Q: What does HISS give for O-vacancy defect near the interface of an amorphous Al2O3 film on amorphous InGa3Zn2O8 (interface 1, depth 3.2 Å into a-Al2O3, 4 aluminum neighbors) (remark: one site in one model; shallow levels aren't counted; a lower structure may be missing)?
A: The stable charge across the gap of amorphous InGa3Zn2O8 is 2 e.